Formula	Space group	Case	Method	Remark	Result	lab value
Ti₃Zr₃Ge₂P	P6̄2m	-	r2SCAN meta-GGA	-	lowest zone-center optical phonon frequency (negative if imaginary) 146.2 cm⁻¹	-
Sn₃TiS₇Se	R3m	-	r2SCAN meta-GGA	-	lattice constant a 7.454 angstrom; c-axis lattice parameter 17.48 angstrom; density 4.190 g/cm³; mean nearest-neighbour distance 2.523 angstrom	-
PbSn₂Ca₃Se₆	C2/m	-	PET-MAD-S 1.6 (machine-learned potential)	-	maximum zone-centre phonon frequency ω_max of the modelled cell 178.5 cm⁻¹; mixing enthalpy with respect to P4/mmm CaPbSe₂ and P4/mmm CaSnSe₂ 1.543 meV per atom	-
AlInZr₂	Cmmm	-	N12-SX	-	DOS within ~0.2 eV of E_F 0.428 states/eV per atom; mean Fermi speed 6.203 10⁵ m/s	-
zincblende MgSe	-	ε_biax = +0.75% in the (111) plane	HSE06 hybrid DFT	-	calculated minimum direct energy gap 3.542 eV; strain-induced change in total energy 0.786 meV per atom; mean in-plane stress (negative in compression) 0.677 GPa	unstrained MgSe (zincblende, F-43m): band gap 4.0 eV
BiGaS₄	Cmmm	-	DFT (PBEsol)	without LO-TO splitting	ω_max(Γ) 288 cm⁻¹	-
YBrCl₂	P1	-	GLLB-SC	-	calculated minimum direct energy gap 7.472 eV	-
AlIn₂As₂Sb	I4̄m2	-	r2SCAN meta-GGA	-	atomic volume 28.5 Å³/atom	-
Y2PTe	R-3m	-	optB88-vdW	-	DOS within ~0.2 eV of E_F 0.388 states/eV per atom; mean Fermi speed 5.700 10⁵ m/s	-
Hf2CSb	P63/mmc	-	SevenNet-l3i5 (machine-learned potential)	doubtful: it relaxed to a cell whose proportions differ from the given one's by over 8%	atomic volume 17.6 Å³/atom	-
WN	Pnma	-	DFT-LDA	-	DOS within ~0.2 eV of E_F 0.390 states/eV per atom; energy per atom referenced to the WC-type structure -120.2 meV per atom	-
VCu₂LiSe₄	P4̄2m	-	HSE06 hybrid DFT	-	atomic volume 24.7 Å³/atom	-
Y₆C₃Se₂S	C2/m	-	MACE-MPA-0 (machine-learned potential)	without LO-TO splitting	ω_max(Γ) 410 cm⁻¹	-
Ti2VAu	Ama2	-	DFT (PBEsol)	-	lowest zone-center optical phonon frequency (negative if imaginary) 101.0 cm⁻¹; electron-phonon interaction constant lambda 0.369; electronic mean free path ℓ at 300 K 3.922 nm	-
NbTa₂Si	Ama2	(010) plane strained biaxially by +1%, remaining dimensions unchanged	r2SCAN+rVV10	-	DOS within ~0.2 eV of E_F 1.031 states/eV per atom; strain-induced change in total energy 4.447 meV per atom; mean in-plane stress (negative in compression) 4.319 GPa	-
MgHg2Zn3Te6	P3m1	-1.2% uniaxial strain along [0001]	DD-RSH-CAM	-	calculated minimum direct energy gap 1.413 eV	-